| formula | symmetry | method | hole effective mass (harmonic mean over directions) [mₑ] |
|---|---|---|---|
| InPS3 | Immm | GGA-PBE | 0.948 |